Calculations on one Au atom on a substrate-free 1H-WSe2 single layer with an isolated Se vacancy in the upper atomic plane of Se (at the saddle point for penetration through the sheet) with r²SCAN+rVV10 yield a ΔE_def(sheet) of 5.96 eV.
With r²SCAN+rVV10 on rescaled rev-vdW-DF2 geometries, we obtain for outward diffusion of B at the Pt(111) surface (2.1 B atoms/nm², from its most stable site up to 2.15 Å deep to that on the surface) (remark: not checked against measurements) an overall activation energy (no ZPE) of 0.42 eV.
Calculations on dissolved Co in MoN in Pnma (rich limits set by the pure elements or spontaneous vacancies, ignoring other compounds) with PBEsol on r²SCAN geometries (remark: not checked against measurements; the perfect host can distort, which makes this less sure; this route is in doubt) yield a Q_int (equilibrium, Mo-rich, from the most stable site) of 5.19 eV and a Q_int (equilibrium, N-rich, from the most stable site) of 6.26 eV.
With ωB97X-D3(BJ), we obtain for gaseous Hf(NMe2)(OH)2⁺ (singlet, cation of: (dimethylamido)dihydroxohafnium) a q_Hirshfeld(Hf) of 1.19 e, a net Hirshfeld charge on the dimethylamide ligand of 0.07 e and a Hirshfeld partial charge of each hydroxide ligand of -0.13 e.
Calculations on trimethylgallium adsorbed on a full inhibitor layer of (dimethylamino)trimethylsilane (bound by SiMe3(NMe2) + H* → SiC3H9* + C2H7N; 2.7 per nm²) on a-Al2O3 (7.2 OH/nm²) (slab cell with a surface area of 1.11 nm²) with transition-state theory on optB88-vdW//r²SCAN+rVV10 (remark: not checked against measurements; one patch of a glass that a learned potential made; the slab has a lower form; with estimated vibrations) yield an Arrhenius activation energy of molecular desorption at 250 °C of 0.65 eV, a base-10 logarithm of the rate constant for desorption of the intact molecule in s⁻¹ at 150 °C of 8.4, a base-10 logarithm of the rate constant for desorption of the intact molecule in s⁻¹ at 250 °C of 9.9 and a base-10 logarithm of the rate constant for desorption of the intact molecule in s⁻¹ at 350 °C of 10.8.
With rev-vdW-DF2, we obtain for the Ti(CH3)* + H* → Ti* + CH4* step on the Al-terminated (110) facet of Al3Ti (remark: this method puts whole depositions too far uphill) a ΔEr (each adsorbed species calculated separately) of 0.11 eV.
With scalar-relativistic ωB97M-V, we obtain for an isolated neutral Na–Br atom pair (lowest-energy state found, zero impact parameter, as a function of c.m. collision energy) (remark: not checked against measurements) a distance of closest approach r0 at E = 1000 eV of 0.460 angstrom and a distance of closest approach r0 at E = 3000 eV of 0.3026 angstrom.
Calculations on a chromium-for-boron substitution in cubic BP (+1 charge state with 2 unpaired e⁻) with DFT-HSE06 (remark: from a small supercell, whose images affect the defect strongly) yield a Cr-P bond length (4 nearest P atoms) of 2.20 angstrom and a Cr–P stretching force constant for the 4 nearest P neighbors of 14.8 eV/Å².
Calculations on SiGe:N (F-43m, N_N = 2.2×10²⁰ cm⁻³, 0.926% of Si sites) (ordered alloy supercell, periodic charge-neutral doping, pristine r2SCAN lattice constants, SOC not included) with TASK on r²SCAN geometries (remark: not checked against measurements) yield a total magnetization per dopant atom of 0.92 Bohr magnetons, an on-site magnetic moment of nitrogen of 0.05 Bohr magnetons and a magnetic moment on the ligands of N of 0.23 Bohr magnetons.
Calculations on a hafnium-for-carbon substitution in beta-SiC (+2 charge state, Hf relaxes to an interstitial-like position next to the vacated site, phonon scattering by free carriers not included) with r²SCAN + T-matrix and Boltzmann transport (remark: this method missed its lab check on dopants that give free carriers; the defect's scattering is probably a little low; may not be converged in the phonon mesh) yield a defect concentration for a 10% reduction in lattice thermal conductivity at 300 K of 8.7e+17 cm^-3 and a defect concentration for a 50% reduction in lattice thermal conductivity at 300 K of 1.8e+19 cm^-3.
With rev-vdW-DF2, we obtain for the band of the Si-Cl stretch of Cl bonded to Si (mixed with the antisymmetric Si-C stretch of C bonded to four Si; skeletal bend at C bonded to four Si; the higher in wavenumber of 2 such; one mode per cell) at the reacting site after the step SiH2Cl2(g) → SiH2Cl* + Cl* (at the two atoms of one dimer (bare Si and bare C)) on H/Si(001)-(2×1) (fully covered apart from the reacting sites) (A_cell = 2.4 nm²) (remark: the product may have lower forms) a harmonic frequency ω of 571 1/cm.
Calculations on an O atom (bonded to 4 In; 3.25 Å from the defect) at interstitial H (charge -1; as a hydroxyl; nearest metals Zn at 2.6 Å, In at 2.7 Å, In at 2.7 Å, In at 2.7 Å and In at 2.9 Å) in amorphous InGaZnO4 (cooled at 270 K/ps) with LAK on r²SCAN geometries (remark: such values missed their lab check; a learned potential made the glass; it may ionize in a larger cell; metals trap two of the electrons, and in HSE06 such forms are almost never as stable as charge +1; the sign means little, as η is near 1) yield a ¹⁷O C_Q of -3.29 MHz.
With HSE06 on r²SCAN geometries, we obtain for an O atom (bonded to 2 Ga and 1 Zn at 1.82 to 1.92 Å) in amorphous In-Ga-Zn oxide (In:Ga:Zn = 1:1:2) (defect-free, quenched sample 2) (remark: such values missed their lab check; a learned potential made the glass) a ¹⁷O C_Q of 5.59 MHz.
Calculations on Si (Fd-3m) with Ga on 0.781% of the Si sites (3.9×10²⁰ cm⁻³) (periodic array of neutral dopants, at the undoped r2SCAN lattice, no spin-orbit coupling) with TASK on r²SCAN geometries (remark: the same calculation in HSE06 missed its lab check) yield a hole optical mass from rigid-band filling of the pure host to the same carrier concentration of 0.313 m₀ and a ħω_p (unscreened, undoped host in the RBA, equal hole density) of 1.31 eV.
With DFT-r2SCAN, we obtain for Hf on Ti's site in TiSi2 in Fddd (remark: not checked against measurements) a defect formation energy of dissolved Hf, chemical potentials fixed by bulk Hf and bulk Ti of 0.37 eV.
With ωB97M-V with measured sublimation enthalpies, we obtain for the reaction Ru(EtCp)(dmpd)(g) + 14 (CH3)2NNH2(g) → Ru(s) + 14 CH3NCH2(g) + 14 HCN(g) + 24 H2(g) (dmpd: 2,4-dimethylpentadienyl) (remark: this method missed its lab check) a reaction enthalpy at 298 K of 20.00 eV.
Calculations on a vacuum-separated HfO2 (001) slab containing 3 cation planes and constructed from the non-centrosymmetric orthorhombic structure (space group Pca2_1) (P ∥ c, F⁻(ads) on the P+ face and substitutional F_O on the P− face, 1 of each per 26 Å² cell) with LDA on r²SCAN+rVV10 geometries (remark: not checked against measurements) yield an E_surf (mean of both faces, relative to the crystal and free HF and H2O at 0 K) of 1.2 J/m^2, a relative energy (references: monoclinic P21/c bulk, free HF and free H2O, 0 K) of 720.2 meV per cation, an energy of the parent bulk crystal relative to the bulk monoclinic (P21/c) phase of 48.6 meV per cation, a ΔE_rxn per surface charge pair for bare slab + HF → modified slab + H2O of -4.313 eV and a vacuum level difference between the polar faces (positive minus negative) of -1.26 eV.
With LAK on r²SCAN geometries, we obtain for a Ga atom (neighbours O at 1.84, 1.92, 1.96 and 1.99 Å; H at 1.80 Å; nearest metal Zn at 2.87 Å; 1.8 Å from the defect) at an O vacancy holding one H (charge +1; as H on metal; the missing O was bonded to 2 In and 1 Ga; nearest metals Ga at 1.8 Å, In at 2.1 Å, In at 2.2 Å, Ga at 3.1 Å and Ga at 3.2 Å) in amorphous oxide with a metal composition of In:Ga:Zn = 1:3:2 (remark: such values missed their lab check; a learned potential made the glass) a gallium-71 quadrupolar coupling C_Q of 8.0 MHz and an asymmetry parameter of the nuclear quadrupole interaction of 0.67.
With harmonic transition-state theory on r²SCAN+rVV10//rev-vdW-DF2, we obtain for the formation of Rh(CH2CHCH2)2* and CH2CHCH2* from Rh(CH2CHCH2)3* on rhodium (111) precovered with NH at an areal density of 3.8 × 10¹⁴ cm⁻² (lateral cell area: 1.57 nm²) (remark: the same calculation in rev-vdW-DF2 missed its lab check on clean surfaces' barriers; only an estimate, as no saddle converged; the slab's lower magnetic state isn't used; may be too fast, as any rise to the separated fragments isn't counted) a log₁₀ of the forward rate constant kf (s⁻¹) at 200 °C of 8.5, a log₁₀ of the forward rate constant kf (s⁻¹) at 300 °C of 9.3 and a log₁₀ of the forward rate constant kf (s⁻¹) at 400 °C of 9.9.
With PBE0-D3(BJ)//ωB97X-D3(BJ), we obtain for the gas-phase ion-pair formation e⁻ + Ni(CO)(N2) → Ni(N2)⁻ (as loosely held pieces) + CO⁺ + e⁻ (remark: not checked against measurements; the double hybrid and the other functionals disagree) a 0 K thermochemical threshold energy of 15.55 eV.
With r²SCAN+rVV10//rev-vdW-DF2, we obtain for the reaction CH3C(CH2)O* → CH3C(CH)O* + H* on N/Ti-terminated TiN(100) (remark: the same calculation in rev-vdW-DF2 missed its lab check) an activation energy (Ea) relative to the adsorbed reactant state of 1.34 eV.
With PBE0-D3(BJ)//ωB97X-D3(BJ), we obtain for gaseous IrO2F (name: fluorodioxoiridium) (remark: not checked against measurements) an IE_ad of 10.78 eV, a vertical EA of 2.36 eV, an electron affinity E(optimized neutral) − E(optimized anion) of 2.67 eV and an E(neutral) − E(anion) at the anion's equilibrium geometry of 2.94 eV.
Calculations on F on N's site in wurtzite GaN in P63mc (net spin 0 μB at charge +2 and 1 μB at charge +1) with DFT-r2SCAN (remark: one charge is never the lowest (negative U); one vibration describes it poorly; from an extrapolated curve; such values missed their lab check) yield a Huang–Rhys factor for lattice relaxation after the charge-state change +2 → +1, evaluated in charge state +1 of 30.
With DFT-HSE06, we obtain for tetragonal (P42/nmc) ZrO2 with Sb on 12.5% of the cation sites and compensating vacancies on 3.12% of the O sites (stress-free, one quasi-random Zr28Sb4O62 cell) (remark: not checked against measurements; the tetragonal cell is distorted, and is tetragonal only on average) a shortest pseudocubic lattice parameter of 5.091 angstrom, a middle pseudocubic lattice parameter of 5.128 angstrom and a largest of the three pseudocubic cell lengths of 5.254 angstrom.